First-principles data

## B2 MgSc in Pm-3m
RPBE results
D(EF): 1.291 states/eV per atom
average band velocity magnitude at EF: 3.179 10⁵ m/s

## NbW₂Mo₂ intermetallic in Fmmm, orthorhombic, (010) slab, 6.7 Å slab
GGA-PBE results
D(EF): 1.030 states/eV per atom

## α-MoSi₂ in I4/mmm, tetragonal
DFT-LDA results
D(EF): 0.084 states/eV per atom

## RuAg₂ intermetallic in Fm3̄m, cubic, (111) slab, 3.6 Å slab
DFT-LDA results
D(EF): 1.273 states/eV per atom
DOS spin polarization near EF: -86.51 %
largest single-site spin moment (m_max): 1.626 Bohr magnetons

## CsK₄ intermetallic in C2/m, monoclinic, (010) slab, 14.7 Å slab
WC results
remark: doubtful
D(EF): 0.596 states/eV per atom

## RuCoGa2 in P4/mmm, (110) surface, 8.2 Å film
GGA-PBEsol results
D(EF): 0.963 states/eV per atom

## B20 NiSi in P213, (110) surface, 9.5 Å film
GGA-PBEsol results
D(EF): 0.391 states/eV per atom

## NbSiC₂, film, in (112̄0) orientation,, approximately 8 Å thick, with Ti on the outermost Nb sites
GGA-PBEsol results
D(EF): 0.447 states/eV per atom

## copper nickel iodide (CuNi₂I₆) in C2/m, monoclinic, 2D form, layer number N = 1
r2SCAN+rVV10 results
remark: not the ground state
D(EF): 0.454 states/eV per atom
DOS spin polarization near EF: 4.79 %
largest single-site spin moment (m_max): 1.359 Bohr magnetons

## BaSnGe2 in Cmcm, (001) surface, 5.2 Å film
DFT-LDA results
remark: doubtful
D(EF): 0.533 states/eV per atom

## Ti₃Ag intermetallic in Pm3̄m, cubic, (111) slab, 9.3 Å slab
GGA-PBEsol results
D(EF): 1.905 states/eV per atom

## Cu₄Al intermetallic in R3̄m, rhombohedral, (101̄1) slab, 9.2 Å slab
revPBE results
remark: doubtful
D(EF): 0.348 states/eV per atom